[r²SCAN+rVV10] MgCr2Cl6 (C2/m): largest single-site spin moment (m_max) = 3.581 μ_B
[HSEsol] Nb9AsO25 (P4/n), ε = +3% along [110], all other strain components zero: computed band-gap energy = 3.6 eV
[HSE06@PBE] NbTaY2O8 (P2): computed band-gap energy = 5.6 eV
[DFT (LDA)] Ti3Co5Al4 (Pmm2), +4.5% biaxial strain in the (010) plane: net spin moment = 0.0 Bohr magnetons per atom
[PBEsol+DMFT] Cu7ScO12 (Im-3): computed band-gap energy = 0.0 eV
[rev-vdW-DF2] V5S4Se6 (P3m1), -2.4% axial strain in the [1-100] direction: V/N = 18 Å^3/atom
[DFT (r2SCAN)] CuPt2Co3 (C2/m): formation energy = -0.1 eV atom⁻¹
[DFT-PBEsol] Cu2SiSe3 (Cc), -1.6% biaxial strain in the (010) plane: effective mass of electrons = 0.07 m_0